DFT results

| Compound | Symmetry | Theory | Remark | Energy of mixing from La2Zr2O7 and Lu2Zr2O7 in the Fd-3m structure [meV/atom] |
|---|---|---|---|---|
| Zr4LuLa3O14 | R-3m, no. 166 | SevenNet-l3i5 (machine-learned potential) | doubtful: the cell and its end members may not have kept one structure | 5.630 |